First-principles data

monoclinic ZrO2 [P2_1/c], Sc-for-Zr substitution next to an Y-for-Zr substitution, charge -1, spin 1/2, about C1 symmetry, nucleus: Zr with 7 O at 2.06 to 2.19 Å, 2.18 Å from the atom with the most spin; DD-PBE0 on HSE06 geometries (remark: this charge is never the stable one; the isotropic part lacks core polarization); axial hyperfine parameter b of ⁹¹Zr (defined by A∥ = a + 2b) 0.60 MHz
ordered Hf0.5Zr0.5O2 [Pc], C-for-O substitution next to a N-for-O substitution, polar orthorhombic phase, Hf and Zr in alternate (001) planes, charge 0, spin 1/2, on the O site with 2 Hf and 2 Zr at a mean 2.19 Å and the O site with 2 Hf and 2 Zr at a mean 2.19 Å, about C1 symmetry, nucleus: Zr with 6 O at 2.01 to 2.77 Å, 1 N at 2.17 Å and 1 C at 2.20 Å, 2.2 Å from the atom with the most spin; DD-PBE0 on HSE06 geometries (remark: the isotropic part lacks core polarization); axial hyperfine parameter b of ⁹¹Zr (defined by A∥ = a + 2b) -0.63 MHz